Computed values

The reaction [C2H5O]* + Hf(NEtMe)4 → NEtMe* + [C2H5O]Hf(NEtMe)3 (Hf(NEtMe)4 = tetrakis(ethylmethylamido)hafnium) at a full inhibitor layer of ethanol (bound by EtOH → C2H5O* + ½ H2; 4.7 per nm²), less one molecule per cell, on bare Cu(111) (1.48 nm² cell, gas at 10 Pa) was studied in transition-state theory on r2SCAN+rVV10 (remark: not checked against measurements; with estimated vibrations), where its log10 of the net rate per site in s⁻¹ at 150 °C, ignoring competing reactions equals -6.4, its log10 of the net rate per site in s⁻¹ at 250 °C, ignoring competing reactions equals -6.0 and its log10 of the net rate per site in s⁻¹ at 350 °C, ignoring competing reactions equals -5.7.
The reaction O-H* + SiMe2(nOct)(NMe2) → O-SiMe2(nOct)* + HNMe2 (SiMe2(nOct)(NMe2) = (dimethylamino)dimethyl(octyl)silane) on amorphous Al2O3 film surface with an areal OH density of 7.2/nm² (lateral cell area 2.22 nm², under 10 Pa of gas) was studied in transition-state theory on HSE06-D3(BJ)//r2SCAN+rVV10 (remark: r2SCAN+rVV10 missed its lab check on sticking probabilities; a lower path may exist; crowded by its periodic images; one patch of a glass that a learned potential made; the slab has a lower form), where its log10 of the net rate per site in s⁻¹ at 150 °C, ignoring competing reactions equals -0.9, its log10 of the net rate per site in s⁻¹ at 250 °C, ignoring competing reactions equals -0.9, its log10 of the net rate per site in s⁻¹ at 350 °C, ignoring competing reactions equals -1.7 and its log10 of the net rate per site in s⁻¹ at 450 °C, ignoring competing reactions equals -2.2.
Within transition-state theory on r2SCAN+rVV10, the reaction HfCpCl3 → Hf(C5H5)Cl2* + Cl* (HfCpCl3 = trichloro(cyclopentadienyl)hafnium) at a full inhibitor layer of (dimethylamino)trimethylsilane (bound by SiMe3(NMe2) → SiC5H14N* + ½ H2; 1.9 per nm²) on clean (0001) facet of Ru (lateral cell area 1.57 nm², under 10 Pa of gas) (remark: not checked against measurements; from a constrained structure, not a true saddle; the inhibitors move aside, over an unknown barrier; the product can fall back, so it assumes a further step that takes 1 s; the top may be a constrained point on the way into the layer; with estimated vibrations) is found to have a log10 of the net rate per site in s⁻¹ at 150 °C, ignoring competing reactions of -2.3, a log10 of the net rate per site in s⁻¹ at 250 °C, ignoring competing reactions of -2.6 and a log10 of the net rate per site in s⁻¹ at 350 °C, ignoring competing reactions of -4.3.
Within transition-state theory on r2SCAN+rVV10, the reaction N-H* + Hf(MeCp)2Me(OMe) → N-Hf(MeCp)2(OMe)* + CH4 (Hf(MeCp)2Me(OMe) = methoxo(methyl)bis(methylcyclopentadienyl)hafnium) on NH2/NH-terminated amorphous Si3N4 (4.3 NH2/nm², 4.3 NH/nm²) (lateral cell area 1.16 nm², under 10 Pa of gas) (remark: this method missed its lab check on sticking probabilities; its edge-sharing tetrahedra may be unusually reactive; one patch of a glass that a learned potential made; the slab has a lower form; with estimated vibrations) is found to have a log10 of the net rate per site in s⁻¹ at 150 °C, ignoring competing reactions of -4.9, a log10 of the net rate per site in s⁻¹ at 250 °C, ignoring competing reactions of -4.8, a log10 of the net rate per site in s⁻¹ at 350 °C, ignoring competing reactions of -4.8 and a log10 of the net rate per site in s⁻¹ at 450 °C, ignoring competing reactions of -4.8.
The reaction MoCl4* + H2 → MoHCl3* + HCl on methyl-modified amorphous SiO2 (SiOCH surrogate, 2.8 Si-CH3 and 1.4 OH groups/nm²) with O-H* converted to O-MoCl4* by MoCl5 through HCl elimination (lateral cell area 1.45 nm², under 10 Pa of gas) was studied in transition-state theory on rev-vdW-DF2//r2SCAN+rVV10 (remark: not checked against measurements; from a constrained structure, not a true saddle; one patch of a glass that a learned potential made; the reference surface relaxed to a lower form; the slab may have a lower form; with estimated vibrations), where its log10 of the net rate per site in s⁻¹ at 150 °C, ignoring competing reactions equals -5.8, its log10 of the net rate per site in s⁻¹ at 250 °C, ignoring competing reactions equals -4.0, its log10 of the net rate per site in s⁻¹ at 350 °C, ignoring competing reactions equals -2.7 and its log10 of the net rate per site in s⁻¹ at 450 °C, ignoring competing reactions equals -1.7.
The reaction Hf(NMe2)4 → C8H23HfN4* + H* (by C-H scission; Hf(NMe2)4 = tetrakis(dimethylamido)hafnium) at a full inhibitor layer of acetic acid (bound by AcOH → C2H3O2* + ½ H2; 7.4 per nm²), less one molecule per cell, on clean (110) facet of W (lateral cell area 1.48 nm², under 10 Pa of gas) was studied in transition-state theory on r2SCAN+rVV10 (remark: not checked against measurements; a product has no bond to the surface, and might desorb; assumes that the H is carried off; with estimated vibrations), where its log10 of the net rate per site in s⁻¹ at 150 °C, ignoring competing reactions equals -25.2, its log10 of the net rate per site in s⁻¹ at 250 °C, ignoring competing reactions equals -21.7 and its log10 of the net rate per site in s⁻¹ at 350 °C, ignoring competing reactions equals -19.3.
The reaction [C6H5N]H* + Hf(NMe2)4 → [C6H5N]Hf(NMe2)3* + HNMe2 (Hf(NMe2)4 = tetrakis(dimethylamido)hafnium) at a full inhibitor layer of aniline (bound by aniline + OH* → C6H6N* + H2O; 4.2 per nm²), less one molecule per cell, on amorphous HfO2 film surface with an areal OH density of 6.7/nm² (lateral cell area 1.19 nm², under 10 Pa of gas) was studied in transition-state theory on ωB97M-V//r2SCAN+rVV10 (remark: not checked against measurements; one patch of a glass that a learned potential made; with estimated vibrations), where its log10 of the net rate per site in s⁻¹ at 150 °C, ignoring competing reactions equals -10.7, its log10 of the net rate per site in s⁻¹ at 250 °C, ignoring competing reactions equals -9.8 and its log10 of the net rate per site in s⁻¹ at 350 °C, ignoring competing reactions equals -9.2.
Within transition-state theory on optB88-vdW//r2SCAN+rVV10, the reaction O-H* + Ru(tmm)(CO)3 → O-Ru(CO)3(tmm·H)* (Ru(tmm)(CO)3 = tricarbonyl(trimethylenemethane)ruthenium) at a full inhibitor layer of butylphosphonic acid (bound by BuPO3H2 + OH* → PC4H10O3* + H2O; 3.4 per nm²), less one molecule per cell, on amorphous TiO2 film surface with an areal OH density of 4.1/nm² (lateral cell area 1.46 nm², under 10 Pa of gas) (remark: not checked against measurements; a higher saddle may lie on the way; a lower path may exist; from a constrained structure, not a true saddle; one patch of a glass that a learned potential made; the product can fall back, so it assumes a further step that takes 1 s; the reference layer relaxed to a lower form; with estimated vibrations) is found to have a log10 of the net rate per site in s⁻¹ at 150 °C, ignoring competing reactions of -26.7, a log10 of the net rate per site in s⁻¹ at 250 °C, ignoring competing reactions of -24.1 and a log10 of the net rate per site in s⁻¹ at 350 °C, ignoring competing reactions of -22.5.